Calculated properties

gaseous Si(SH)4, name: tetrakis(sulfanyl)silane by binary-encounter-Bethe (BEB) theory on Hartree-Fock orbitals with an ωB97M-V threshold (remark: not checked against measurements) => total electron ionization cross section at 70 eV 18.2 Å², total electron ionization cross section at 100 eV 17.0 Å², total electron ionization cross section at 200 eV 12.7 Å², total electron ionization cross section at 500 eV 7.08 Å², total electron ionization cross section at 1000 eV 4.20 Å²
an isolated pair of neutral N and In atoms, lowest electronic state found by scalar-relativistic r2SCAN => HOMO energy at 1.6 Å -5.71 eV, HOMO energy at 1.8 Å -5.49 eV, HOMO energy at 2 Å -5.00 eV
alpha-quartz SiO2 in P3221, vanadium (V, which isn't a vacancy) on Si's site by DD-RSH-CAM (remark: less sure for a partly filled d or f shell; the host's gap may be too wide; this method missed its lab check) => (+/0) charge transition level above the VBM 3.77 eV, (+/0) charge transition level below the CBM 7.16 eV, (0/−) charge transition level above the VBM 6.03 eV, (0/−) charge transition level below the CBM 4.89 eV, (−/2−) charge transition level above the VBM 10.61 eV, (−/2−) charge transition level below the CBM 0.31 eV
monoclinic HfO2(-111) hydroxylated to 2.3 bridged and 2.3 terminal OH groups/nm², surface Hf atom (bonded to 6 O, and to Cl of the adsorbate; 1.7 Å below the adsorbate-free surface's top heavy atom) beside reacted SiH3Cl (split into SiH3 (on Hf and O) and Cl (on Hf)), 0.76 nm⁻² coverage by r2SCAN+rVV10 (remark: other products may be lower) => Hf-O bond length (min) 2.12 angstrom, largest bonded Hf–O distance 2.27 angstrom, d(Hf–Cl_ads) 2.54 angstrom
amorphous In-Ga-O with In:Ga = 1:1, O atom (bonded to 2 In and 2 Ga; to 2 In and 1 Ga without the defect; 2.65 Å from the defect) at interstitial H (charge -1; as H on metal; nearest metals In at 1.9 Å, In at 2.3 Å, In at 2.7 Å, In at 3.2 Å and Ga at 3.4 Å) by DFT (r2SCAN) (remark: such values missed their lab check; a learned potential made the glass; usually not the lowest form at this charge) => ¹⁷O quadrupolar coupling constant C_Q -1.99 MHz, EFG asymmetry parameter η 0.62
monoclinic HfO2, space group P21/c, doped with yttrium (12.5% of cation sites) and containing 3.12% compensating oxygen vacancies, unstressed, disorder represented by a single Hf28Y4O62 quasirandom cell by hybrid DFT (HSE06) (remark: not checked against measurements) => calculated band gap (counting any defect levels) 5.31 eV
the aqueous oxidation of the Ge-Si bond of GeH(SiH3)2-SiH3 (a cluster model of SiGe) by HO2⁻, 3 further explicit waters, etchant at 1 mol/L, multistep oxidation by r2SCAN-D4/SMD//B3LYP-D4 (remark: this method missed its lab check) => relative Gibbs energy of the pre-reactive complex (25 °C, separated reactants as zero) 26.1 kJ mol⁻¹, ΔG_TS1 relative to the sum of the isolated reactants (Si–O bond making, T = 25 °C) 35.5 kJ mol⁻¹, Gibbs energy at 25 °C of intermediate 1 (bond not yet cleaved) with respect to the infinitely separated reactants 8.2 kJ mol⁻¹, ΔG of IM2 relative to isolated reactants at 25 °C (bond broken, vacated site empty) 9.8 kJ mol⁻¹, Gibbs energy of the third transition state relative to the separated reactants (Ge-O forms and O-O breaks, 25 °C) 22.1 kJ/mol, relative free energy of the product complex (PC) at 25 °C, with the sum of the isolated reactants set to zero -400.0 kJ mol⁻¹
amorphous 1:3:6 indium-gallium-zinc oxide, O atom (of a hydroxyl; neighbours Ga at 1.85 Å (which has 5 O), Ga at 2.04 Å (5 O); H at 0.982 Å; 0.98 Å from the defect) at interstitial H (charge +1; as a hydroxyl; nearest metals Zn at 2.4 Å, Ga at 2.4 Å, Ga at 2.5 Å, Ga at 2.5 Å and Zn at 2.6 Å) by LAK on r2SCAN geometries (remark: such values missed their lab check; a learned potential made the glass; includes a lasting rearrangement of the glass) => ¹⁷O quadrupolar coupling constant C_Q 6.46 MHz, EFG asymmetry parameter η 0.70